Computed values

YFe2Ge2 [I4/mmm]
functional: r2SCAN
density of states at the Fermi energy: 0.32 per eV per atom

Ba4PtO6 [R-3c]
functional: r2SCAN
in-plane electron effective mass m*_ab: 3.7 m_e
m_e* along c: 1.2 m_e

Ba2Zn2As3 [C2/m]
functional: r2SCAN+rVV10
density of states effective mass for electrons: 1.1 m_e
N_C (300 K): 3e+19 per cm³
energy separation between the two lowest conduction bands: 0.11 eV
hole effective mass: 0.46 m_e
valence-band density-of-states effective mass: 1.2 m_e
valence band effective density of states N_v at room temperature: 3.4e+19 per cm³

CH7N5O3 [P-1]
functional: r2SCAN+rVV10
formation enthalpy: -0.35 eV per atom

C3H4N6O [P21/c]
functional: r2SCAN+rVV10
density of states effective mass for electrons: 4.6 m_e
N_C (300 K): 2.5e+20 per cm³
energy separation between the two lowest conduction bands: 0.00 eV
valence-band density-of-states effective mass: 33 m_e
valence band effective density of states N_v at room temperature: 4.7e+21 per cm³
energy separation between the two highest valence bands: 0.00 eV

Zn2TeSe [I-42d]
functional: r2SCAN+rVV10
average QTAIM atomic volume of Zn: 15.6 Å^3
average QTAIM atomic volume of Te: 38.2 Å^3
average QTAIM atomic volume of Se: 31.1 Å^3

Rb2CeAc2O6 [C2/m]
functional: r2SCAN
mean atomic volume: 22.2 Å3/atom

RhIrGa4 [I41/amd]
functional: r2SCAN
imaginary part of the interband dielectric function at 0.5 eV: 27
imaginary part of the interband dielectric function at 0.75 eV: 31
imaginary part of the interband dielectric function at 1 eV: 34
imaginary part of the interband dielectric function at 1.25 eV: 23
imaginary part of the interband dielectric function at 1.5 eV: 14
imaginary part of the interband dielectric function at 2 eV: 8.5